Calculations on mobile holes (h⁺) in corundum (Al2O3) with r²SCAN with spin–orbit coupling yield a peak thermoelectric power factor per relaxation time at room temperature of 25 ×10¹⁰ W/(m K² s), a peak thermoelectric power factor per relaxation time at 600 K of 48 ×10¹⁰ W/(m K² s) and a peak thermoelectric power factor per relaxation time at 900 K of 61 ×10¹⁰ W/(m K² s).
Calculations on conduction-band electrons in trigonal LaF3 with r²SCAN with spin–orbit coupling (remark: The electrons are so heavy that they may hop rather than move in bands, which the calculation assumes) yield a peak thermoelectric power factor per relaxation time at room temperature of 2.4 ×10¹⁰ W/(m K² s), a peak thermoelectric power factor per relaxation time at 600 K of 1.3 ×10¹⁰ W/(m K² s) and a peak thermoelectric power factor per relaxation time at 900 K of 0.85 ×10¹⁰ W/(m K² s).
With HSE06 with spin–orbit coupling, we obtain for conduction-band electrons in AgCuAl2Te4 (I-42m) a highest power factor normalised by the relaxation time at room temperature with a Seebeck coefficient of magnitude no less than 100 microvolts per K of 5.0 ×10¹⁰ W/(m K² s), a highest power factor normalised by the relaxation time at 600 K with a Seebeck coefficient of magnitude no less than 100 microvolts per K of 18 ×10¹⁰ W/(m K² s) and a highest power factor normalised by the relaxation time at 900 K with a Seebeck coefficient of magnitude no less than 100 microvolts per K of 48 ×10¹⁰ W/(m K² s).
Calculations on conduction-band electrons in Ca3Al2As4 (C2/c) with HSE06 with spin–orbit coupling yield a peak thermoelectric power factor per relaxation time at room temperature of 14 ×10¹⁰ W/(m K² s), a peak thermoelectric power factor per relaxation time at 600 K of 31 ×10¹⁰ W/(m K² s) and a peak thermoelectric power factor per relaxation time at 900 K of 45 ×10¹⁰ W/(m K² s).
With r²SCAN with spin–orbit coupling, we obtain for holes in CuMo2SbO8 (C2/c) (remark: The undoped crystal's own electrons and holes change the coefficient by 10 μV/K or more up to 10¹⁹ per cm³ at 600 K and up to 10²⁰ at 900 K, and the second set's often at heavier doping and lower temperature too. Those values, of which some even have their sign reversed, hang on the gap, and on giving electrons and holes the same relaxation time. r2SCAN usually makes a gap too narrow. HSE06 gives these bands a gap of 1.51 eV; The holes are so heavy that they may hop rather than move in bands, which the calculation assumes) a peak thermoelectric power factor per relaxation time at room temperature of 5.8 ×10¹⁰ W/(m K² s), a peak thermoelectric power factor per relaxation time at 600 K of 4.7 ×10¹⁰ W/(m K² s) and a peak thermoelectric power factor per relaxation time at 900 K of 3.7 ×10¹⁰ W/(m K² s).
With HSE06 with spin–orbit coupling, we obtain for mobile holes (h⁺) in Ag2BiScS4 (P2/m) a peak thermoelectric power factor per relaxation time at room temperature of 21 ×10¹⁰ W/(m K² s), a peak thermoelectric power factor per relaxation time at 600 K of 57 ×10¹⁰ W/(m K² s) and a peak thermoelectric power factor per relaxation time at 900 K of 88 ×10¹⁰ W/(m K² s).
With r²SCAN with spin–orbit coupling, we obtain for mobile holes (h⁺) in AsTeSe2 (P1) (remark: The undoped crystal's own electrons and holes change the coefficient by 10 μV/K or more up to 10¹⁸ per cm³ at 900 K, and the second set's often at heavier doping and lower temperature too. Those values hang on the gap, and on giving electrons and holes the same relaxation time. r2SCAN usually makes a gap too narrow. HSE06 gives these bands a gap of 1.35 eV) a peak thermoelectric power factor per relaxation time at room temperature of 5.4 ×10¹⁰ W/(m K² s), a peak thermoelectric power factor per relaxation time at 600 K of 13 ×10¹⁰ W/(m K² s) and a peak thermoelectric power factor per relaxation time at 900 K of 19 ×10¹⁰ W/(m K² s).
With HSE06 with spin–orbit coupling, we obtain for mobile holes (h⁺) in BaAg2S2 (P-3m1) a highest power factor normalised by the relaxation time at room temperature with a Seebeck coefficient of magnitude no less than 100 microvolts per K of 18 ×10¹⁰ W/(m K² s).